Simulation summary

compound & symmetry & system & functional & remark & result \\
\hline
A-lanthanum oxide & - & Si substituting for La complexed with H in an interstitial position, charge 0, Cs symmetry, local vibrational mode: the 7th highest of 7, shared by the defect's H and Si & r²SCAN & its lab check passed, but had no case like this & harmonic wavenumber 764 cm-1; harmonic wavenumber (³⁰Si in place of ²⁸Si at the defect's Si) 756 cm-1 \\
bare m-HfO2(001) surface & - & C atom (bonded to 3 H and Al; C-Al 1.98 Å) of intact adsorbed AlMe3, coverage 0.95 per nm² & r²SCAN ΔSCF on r²SCAN+rVV10 geometries & not checked against measurements; the surface is metastable, as it has a lower form; at best metastable, as a reacted form is lower & core-level C 1s binding-energy shift (relative to C bonded to 3 H and Al in gaseous AlMe3) -0.91 eV; initial-state part of the C 1s shift (relative to C bonded to 3 H and Al in gaseous AlMe3) 0.32 eV; final-state (screening) part of the C 1s shift (relative to C bonded to 3 H and Al in gaseous AlMe3) -1.23 eV \\
zinc-blende aluminum arsenide & F-43m & Ta substituting for Al, charge +2, no free-carrier scattering, 1e20 defects/cm³, 300 K, relaxation-time approximation & PBEsol (partly with r²SCAN force constants) + T-matrix and Boltzmann transport & the same calculation in r2SCAN missed its lab check on dopants that give free carriers; the defect's scattering is probably a little low; from a small supercell, whose images affect the defect strongly & phonon frequency (below which 50% of the heat is carried) 1.5 THz; phonon mean free path (below which 50% of the heat is carried) 78 nm \\
trigonal ditantalum nitride & P-31m & C in an interstitial position, C takes a site of N and pushes that atom out, under 1 bar each of CH4 and H2, if no compound forms & RPBE on rescaled r²SCAN geometries & not checked against measurements; the lowest interstitial has a host atom off its site, which may take a high barrier to reach; in the undisturbed crystal it would dissolve less, bind to vacancies more strongly and perhaps move faster & log10 of the solubility in C atoms per host atom (100 °C) -6.1 \\
diamond cubic silicon & - & substitutional S complexed with substitutional Te, charge +1, spin 1/2, about Cs symmetry, nucleus: Si with 1 S at 2.29 Å and 3 Si at 2.33 to 2.36 Å, 3.97 Å from the atom with the most spin & DD-PBE0 on HSE06 geometries & probably depends on the cell's size; sensitive to the k-mesh & net spin on the atom (in its Voronoi cell) 0.069 electrons \\
2H-tungsten diselenide & - & Nb substituting for W complexed with H in an interstitial position, 2H polytype, at the measured lattice, charge 0, C2v symmetry, atom: the defect's H, with 2 W and 1 Nb as neighbours & r²SCAN & - & single-atom (Einstein) wavenumber (stiffest axis, with all other atoms held) 1399 cm-1; single-atom (Einstein) wavenumber (middle axis, with all other atoms held) 1356 cm-1; single-atom (Einstein) wavenumber (softest axis, with all other atoms held) 800 cm-1 \\
the reaction Ru(acac)2(CO)2* + H* → Ru(acac)(CO)2* + Hacac* on Ru(0001) precovered with 7.5 H per nm² & - & 1.59 nm² cell, Hacac: acetylacetone (enol), acac: acetylacetonate & harmonic transition-state theory on optB88-vdW//rev-vdW-DF2 & the same calculation in rev-vdW-DF2 missed its lab check on clean surfaces' barriers; only an estimate, as no saddle converged; may be too fast, as any rise to the separated fragments isn't counted & log10 of the forward rate constant in s⁻¹ (200 °C, per site at unit coverages) -0.3; log10 of the forward rate constant in s⁻¹ (300 °C, per site at unit coverages) 2.5; log10 of the forward rate constant in s⁻¹ (400 °C, per site at unit coverages) 4.5 \\
alpha-alumina & R-3c & La substituting for Al complexed with the O self-interstitial, in its lowest form at each charge & r²SCAN & the supercell may bias an open shell's anisotropy; not checked against measurements & lowest principal value of the elastic dipole (positive if it expands the crystal) (charge +1, Fermi level at the valence band top) 35.5 eV; middle principal value of the elastic dipole (positive if it expands the crystal) (charge +1, Fermi level at the valence band top) 42.1 eV; highest principal value of the elastic dipole (positive if it expands the crystal) (charge +1, Fermi level at the valence band top) 53.7 eV \\